zinc-blende gallium(III) arsenide (F-43m), vacancy-arsenic pair (VGa–AsGa), charge -2, spin 1/2, about Cs symmetry, nucleus: As with 3 Ga at 2.46 Å and 1 As at 2.58 Å, with the most spin by r2SCAN on HSE06 geometries -> ⁷⁵As nuclear quadrupole coupling constant 81.7 MHz, Voronoi atomic spin population ρ 0.182 electrons
hexagonal gallium(III) nitride, magnesium-arsenic pair (MgGa–AsN), charge 0, spin 1/2, about C3v symmetry, nucleus: As with 3 Ga at 2.28 to 2.29 Å and 1 Mg at 2.52 Å, part of the defect and with the most spin by DD-PBE0 on HSE06 geometries -> ⁷⁵As nuclear quadrupole coupling constant 214 MHz, Voronoi atomic spin population ρ 0.505 electrons